monoclinic Fe2O3 in C2, #5 was studied in r²SCAN+U, where its formation energy from the elements equals -1.6 eV/atom. When Fe2O3 (haematite, R-3c) is measured, the formation enthalpy is -824.2 kJ/mol (298.15 K).